Simulation summary

Task: estimate the r²SCAN with HSE06 band edges result for Co on Zr's site in La2Zr2O7 [Fd-3m] (in the growth that favours it most) (remark: further charges may be stable).
Answer: defect formation enthalpy with the Fermi energy at midgap 1.02 eV

Task: estimate the r²SCAN with HSE06 band edges result for an Al-on-Pb substitution in sodium orthoplumbate [P-1] (at the defect's most favorable μ limit).
Answer: defect formation enthalpy with the Fermi energy at midgap 0.68 eV